First-principles data

* MgNiO2 [P4/mmm, no. 123]: LDA (remark: doubtful) net magnetic moment 0.0 μB per atom
* SiS2 [P2_1/c, no. 14], substitutional B on the Si site, on 1 of 12 sublattice sites: PBEsol+D3(BJ) (remark: doubtful: it includes the strain energy of another functional's geometry) substitution energy 2.1 eV
* gamma-brass Cu5Zn8, neutral Zn-site vacancy (11-fold site), 26-atom supercell: GGA-PBE mean outward shift of the defect site's first shell of neighbours -0.105 Å, largest shift of a host atom 0.520 Å
* CuInSe2 [Pmn21], (100) surface, 4.1 Å film: GGA-PBE mean distance to the nearest neighbour 2.412 Å, distance between the film's outermost nuclei 2.614 Å, shortest distance between two atoms 2.360 Å
* hexagonal-diamond Ge [P63/mmc], (11-20) surface, 10.0 Å film, hydrogen-capped: GGA-PBEsol ionization potential 4.5 eV
* Cr, (001) film, ~10 Å thick: GGA-PBEsol (remark: doubtful) work function 4.2 eV
* HgGeSe2(100) [Pmn2_1, no. 31], 7.8-Å-thick slab: PW91 electron affinity 5.0 eV
* B3 AlAs, neutral As-site vacancy, 54-atom simulation cell, As-rich chemical potentials: SCAN (remark: doubtful: it includes the strain energy of another functional's geometry) formation energy 4.6 eV
* Cd2ZnSeTe2(010) [Imm2, no. 44], 4.3-Å-thick slab: LDA electron affinity 3.9 eV
* HfMoSi(001) [Pnma, no. 62], 16.3-Å-thick slab: GGA-PBEsol mean distance to the nearest neighbour 2.563 Å, distance between the film's outermost nuclei 14.62 Å, shortest distance between two atoms 2.470 Å
* WC-type TaN(11-20), 5.9-Å-thick slab: GGA-PBEsol density of states within about 0.2 eV of the Fermi level 0.582 states/eV per atom
* WSSe [R3m], sheet, 3 layers: PBE+D3(BJ) mean distance to the nearest neighbour 2.454 Å, height between the outermost atoms 15.80 Å, mean spacing of the layers 6.267 Å
* Sr4Pd8As4BiSbP2 [I4mm, no. 107]: MACE-MPA-0 (machine-learned potential) transverse speed of sound in a polycrystal 1.690 km/s, elastic Debye temperature 205.2 K
* H4MgCdO4 [C2/m, no. 12]: SevenNet-l3i5+D3(BJ) (machine-learned potential) formation energy -1.4 eV per atom
* α-PbO2-type SnO2 [Pbcn], (100) surface, 9.6 Å film: PW91 electron affinity 6.9 eV [expt.: SnO2 (P42/mnm): electron affinity = 4.8 eV]
* GeSi2N4 [Cc, no. 9], substitutional C on the N site (site 2 of 4), 12.5% C doping: LAK (remark: doubtful) net spin moment of the cell 0.333 μB, largest spin moment on one atom 0.140 μB